First-principles data

compound & symmetry & case & method & remark & result \\
\hline
U2Pd2Sn & P4/mbm & (100) surface, 3.7 Å film & DFT (r2SCAN) & - & total magnetic moment per atom 1.07 Bohr magnetons per atom \\
ordered CdTe$_{0.25}$S$_{0.5}$Se$_{0.25}$ & No. 8 & - & Stillinger-Weber (force field) & - & polycrystalline transverse sound velocity 2.400 km/s; Θ$_D$ (elastic) 262.6 K \\
Co4Ga3Sn & R-3m & Al substituting for Sn, 1 in 4 & DFT (r2SCAN) & doubtful & lattice parameter a 4.110 Å; unit-cell parameter c 20.22 Å; doped-site bond distance d$_{avg}$, averaged over the 8 nearest neighbours 2.494 Å; ΔV/V (per-atom volumes) -1.718 % \\
monoclinic SSb₂SeTe & Cm & isolated sheet, 1 layer & r²SCAN+D3(BJ) & doubtful & electron affinity (EA) 4.84 eV \\
FeCo$_7$ & No. 187 & - & PET-OMat-S (machine-learned potential) & without LO-TO splitting & top zone-centre optical mode 269 cm-1 \\
(010)-oriented La$_6$PSb$_5$ surface & No. 12 & 6.8 Å film & DFT-LDA & - & work function 3.89 eV \\
(100)-oriented FeIr$_2$Ni surface & No. 119 & 5.5 Å film & DFT (PBEsol) & - & total magnetic moment per atom 0.78 Bohr magnetons per atom \\
Cs$_2$AgVS$_4$ & No. 70 & tin substituting for vanadium, 1 in 4 & hybrid DFT (HSE06) & - & calculated width of the largest electronic gap close to E$_F$ 2.126 eV; calculated ε(lowest unoccupied) − ε(highest occupied) 0.078 eV; largest on-site spin moment 0.147 Bohr magnetons \\
Zr$_3$Nb$_2$CN$_4$ & No. 8 & - & hybrid DFT (HSE06) & - & density of states within about 0.4 eV of the Fermi energy 0.294 states/eV per atom \\
Ag2CuSiS4 & I-4 & neutral Cu-on-Si antisite, 32-atom cell & DFT (PBEsol) & doubtful: the average over energy may be far from the value at the Fermi level itself, and can even change the other way & density of states within about 0.4 eV of the Fermi energy 0.556 states/eV per atom \\
WTiSn$_2$S$_8$ & No. 12 & - & DFT (PBEsol) & - & density of states within about 0.4 eV of the Fermi energy 0.422 states/eV per atom \\
In6GaPAs6 & P1 & neutral In vacancy (site 4 of 6), 42-atom cell, from the pure elements & DFT (r2SCAN) & - & ΔE$_f$ 3.88 eV \\